Calculated properties

Crystal, Symmetry, Theory, Remark, Formation energy from the elements [eV atom⁻¹]
LuRuSn, P4/nmm, LAK, -, -0.54
tetragonal PtRh3, "I4/mmm, #139", SCAN, -, -0.06
trigonal Hg5MgSe4Te2, "P3m1, #156", r²SCAN+SOC, -, -0.42
tetragonal Ag5Rh, "P4/mmm, #123", r²SCAN+rVV10, -, 0.11
tetragonal Al4Ru5Mo, "P4/mmm, #123", PET-MAD-S 1.6 (machine-learned potential), -, -0.58
orthorhombic HfWO4, "Imm2, #44", HSE06, -, -2.30
orthorhombic Al2GaP2As, "Imm2, #44", PBEsol, -, -0.47
LuHfSbO6, P312, SevenNet-0 (machine-learned potential), -, -2.79
trigonal Zn2PdY3, "P-3m1, #164", OFR2, -, -0.54
tetragonal SnCu4Te4, "I-42m, #121", PET-OMAD-S (machine-learned potential), -, 0.05
CaMgFe4O6, C2/m, LDA, doubtful: it includes the strain energy of another functional's geometry, -1.73
monoclinic ScLuLa2O6, "P2_1/c, #14", WC, doubtful: it includes the strain energy of another functional's geometry, -3.76
trigonal ScLiSe2, "P-3m1, #164", HSE06, doubtful: it includes the strain energy of another functional's geometry, -1.81
rhombohedral MnZnF6, "R-3, #148", PBEsol, -, -2.34
cubic MoLaRa2O6, "Fm-3m, #225", r²SCAN, -, -2.91
Zr3Pd4Bi2As2, I-42m, PET-OMAD-S (machine-learned potential), -, -0.58
monoclinic ordered Zn0.4Cd0.6Se0.2S0.8, "Cm, #8", LDA, -, -0.71
orthorhombic AuRh2Mg3, "Cmmm, #65", PBEsol, -, -0.51
Ba2La4S5O3, Cm, r²SCAN, -, -2.78
hexagonal InAg3, "P6_3/mmc, #194", PBEsol, -, -0.07
rhombohedral Al4CoIr2, "R-3m, #166", r²SCAN+rVV10, -, -0.76
tetragonal Ag2MgSiS4, "I-42m, #121", PBEsol, -, -0.66
rhombohedral NaGeP, "R3m, #160", MS1, -, -0.33
rhombohedral ordered In0.4Al0.6As0.4Sb0.6, "R3m, #160", HSE06, -, -0.33
Au2HgGeTe4, I-42m, r²SCAN, -, -0.07
cubic ZnNi7, "Fm-3m, #225", optB88-vdW, -, -0.07
CrB3, R-3m, LDA, -, -0.30
orthorhombic Ga9Mo2Ti, "Fmmm, #69", BLYP, doubtful: it includes the strain energy of another functional's geometry, 0.04
TaNi2Si2, I4/mmm, r²SCAN+rVV10, -, -0.53
monoclinic GaZnZr, "C2/m, #12", SevenNet-0 (machine-learned potential), -, -0.47
rhombohedral Ga2RaBr6, "R3, #146", PET-MAD-S 1.6+D3(BJ) (machine-learned potential), -, -1.53
monoclinic MgSrO4, "C2, #5", PBEsol+D3(BJ), doubtful: it includes the strain energy of another functional's geometry, -1.85